Simulation summary

According to r2SCAN meta-GGA, the (110) facet of CaSc2Au3 (space group P4/mmm) has a work function Φ of 3.37 eV. According to r2SCAN meta-GGA, the (110) facet of ScB12 (space group Fm-3m) has a γ_surf of 2.62 J/m^2. According to r2SCAN+rVV10, La4Sb3Te (space group I4/mmm) has a volume of 34.5 Å^3/atom. According to r2SCAN meta-GGA, Ba3Ta2S7 (space group I4/mmm) has a volume of 24.7 Å^3/atom. According to r2SCAN+rVV10, BiSc3S6 (space group P2_1/m) has a volume of 20.8 Å^3/atom. According to HSE06 with spin-orbit coupling, GaAsSe (space group Pbam) has a calculated bandgap energy of 1.85 eV. According to r2SCAN meta-GGA, HfTaVN (space group P4/nmm) has a total magnetic moment per atom of 0.00 μB/atom. According to r2SCAN meta-GGA, Zr7RuPd16Ga8 (space group Fm-3m) has a calculated bandgap energy of 0.00 eV. According to r2SCAN+U, CrTiTaO6 (space group P42nm) has a volume of 10.7 Å^3/atom. According to GGA-PBEsol, Hf4NbC5 (space group R-3m) has a density of 12.04 g/cm³, a formation energy with respect to competing phases of 7 meV per atom and a DOS at the Fermi level of 0.25 per eV per atom. According to r2SCAN meta-GGA, the (001) facet of Fe8Ga (space group I4/mmm) has a γ_surf of 2.24 J/m^2. According to r2SCANh, YScSe2 (space group R-3m) has a total magnetic moment per atom of 0.00 μB/atom.